{"formula": "Zr4InSiC2", "sg": "P-6m2", "xc": "WC", "cell volume per atom [Å³/atom]": 17}
{"formula": "In7P2As4Sb", "sg": "R3m", "xc": "GFN1-xTB (tight binding)", "cell volume per atom [Å³/atom]": 28}
{"formula": "Kr", "sg": "No. 225", "xc": "r²SCAN+D3(BJ)", "cell volume per atom [Å³/atom]": 46}
{"formula": "In₃Te₄", "sg": "No. 166", "case": "-1.5% uniaxial strain along [0001]", "xc": "HSE06+D3(BJ)", "cell volume per atom [Å³/atom]": 29}
{"formula": "In4GaN5", "sg": "I-4m2", "xc": "PET-OMAD-S+D3(BJ) (machine-learned potential)", "incompressibility [GPa]": 145}
{"formula": "TaCo₆Al₅", "sg": "No. 65", "xc": "PET-OMat-S (machine-learned potential)", "remark": "without LO-TO splitting", "highest Γ-point phonon frequency [cm⁻¹]": 366}
{"formula": "TiCo3Pt5", "sg": "Imm2", "xc": "SevenNet-l3i5 (machine-learned potential)", "enthalpy of formation [eV atom⁻¹]": -0.4}
{"formula": "GeSi5", "sg": "P-3m1", "case": "+2% uniaxial strain along [0001], other dimensions held", "xc": "Tersoff (force field)", "energy difference ΔE with respect to the unstrained lattice [meV per atom]": 4.579, "applied uniaxial stress (σ > 0 for tension) [GPa]": 3.548}
{"formula": "KNa2Ag3O6", "sg": "C2/m", "xc": "DFT (r2SCAN)", "calculated VBM–CBM gap [eV]": 0.7}
{"formula": "MoP2", "sg": "Cmc21", "case": "at 3 GPa", "xc": "DFT (LDA)", "density of states within about 0.2 eV of the Fermi energy [states/eV per atom]": 0.160}
{"formula": "Ba₂CuO₃", "sg": "No. 71", "case": "-2.4% uniaxial strain along [010]", "xc": "DFT (PBEsol)", "cell volume per atom [Å³/atom]": 16}
{"formula": "Lu₃NiGa₂In₃", "sg": "No. 189", "case": "on the lattice of Lu3NiGa2Al3", "xc": "DFT (PBEsol)", "density of states within about 0.2 eV of the Fermi energy [states/eV per atom]": 0.236}
{"formula": "Ta₃Nb₂WC₆", "sg": "No. 156", "xc": "DFT (r2SCAN)", "theoretical density [g cm⁻³]": 12.32, "mean nearest-neighbour distance [Å]": 2.218, "a [Å]": 3.151, "unit cell dimension c [Å]": 15.43, "⟨dNN⟩ (W site, 6-fold coordination) [Å]": 2.202}
{"formula": "MgBe₃Se₄", "sg": "No. 215", "case": "+3% biaxial strain in the (001) plane", "xc": "rSCAN", "hole effective mass (harmonic mean over directions) [m_e]": 0.474, "energy difference ΔE with respect to the unstrained lattice [meV per atom]": 10.91, "average in-plane normal stress (+ tensile, − compressive) [GPa]": 2.956}
{"formula": "Pd₄Ag₂AlZn", "sg": "No. 123", "xc": "DFT (PBEsol)", "incompressibility [GPa]": 160}
{"formula": "ordered Hf₀.₅Ti₀.₅O₂", "sg": "No. 113", "case": "+1% biaxial strain in the (001) plane, other dimensions held", "observed": "Hf0.5Ti0.5O2 (orthorhombic, Pbcn): refractive index = 2.2 (film, at 550 nm, annealed, XPS Hf:Ti 0.38:0.62)", "xc": "DFT (PBEsol)", "frequency of the lowest Γ-point optical mode (negative values denote imaginary frequencies) [cm⁻¹]": -37.88, "average electronic part of the relative permittivity": 6.132, "polarization-averaged long-wavelength refractive index": 2.476, "Δn (ne − no)": 0.157}
{"formula": "Fe₂NiSn₃", "sg": "No. 65", "xc": "vdW-DF-cx", "density of states within about 0.2 eV of the Fermi energy [states/eV per atom]": 0.690, "spin polarisation of the electronic states near the Fermi level [%]": -11.57, "maximum atom-resolved spin moment [Bohr magnetons]": 1.626}
{"formula": "Mo₃Pt₁₂Al", "sg": "No. 123", "xc": "PBEsol+SOC", "density of states within about 0.4 eV of the Fermi energy [states/eV per atom]": 0.954, "maximum atom-resolved spin moment [Bohr magnetons]": 1.301, "largest orbital moment magnitude on any atom [Bohr magnetons]": 0.030}
{"formula": "Pt₃ZrTeSe₇", "sg": "No. 156", "case": "at 2 GPa", "xc": "HSE06+D3(BJ)", "density of states within about 0.4 eV of the Fermi energy [states/eV per atom]": 0.187}
{"formula": "AuCuBi2O2Se2", "sg": "P-4m2", "xc": "DFT (r2SCAN)", "a [Å]": 3.928, "unit cell dimension c [Å]": 9.462, "theoretical density [g cm⁻³]": 9.877, "mean nearest-neighbour distance [Å]": 2.506}
{"formula": "Rh₈Cu", "sg": "No. 139", "xc": "r²SCAN+rVV10", "cell volume per atom [Å³/atom]": 13}
{"formula": "CdSb₂", "sg": "No. 164", "xc": "PET-MAD-S 1.6 (machine-learned potential)", "incompressibility [GPa]": 42}
{"formula": "InGaB2N4", "sg": "P1", "xc": "DFT (r2SCAN)", "remark": "doubtful: the result may have an error that comes from the set-up or the analysis", "avg. 1NN shell distance (N site) [Å]": 1.770}
{"formula": "MnGeS₄", "sg": "No. 12", "xc": "optB86b-vdW", "calculated VBM–CBM gap [eV]": 0.0}